WGa₂ (I4/mmm) / r²SCAN / net magnetization: 0.00 μB per atom
orthorhombic YMnO₃ (Pnma) / r2SCAN+U / D_calc: 5.60 g/cc / energy relative to the most stable decomposition products: 7 meV/atom [measured: YMnO3 (hexagonal, P63cm): density 5.14 g/cm³ (single crystal)]
Ca₄NiAu₇ (P1) / r²SCAN / B0: 76 GPa
BaZn₂Sb₂ (Pnma) / r2SCAN+rVV10 / computed energy gap: 0.06 eV
HfN₂ (I4/mcm) / r²SCAN / B0: 295 GPa
BiTeI (P3m1) / rev-vdW-DF2 / computed Eg^dir: 1.14 eV [measured: BiTeI (P-3m1): band gap 0.38 eV]
Ba₂GaSbO₆ (Fm3̄m), (211) surface plane / r²SCAN / surface energy: 1.20 J m⁻²
Gd₈Lu₄Al₁₇Si₃O₄₅N₃ (P1) / r²SCAN / energy relative to the most stable decomposition products: 24 meV/atom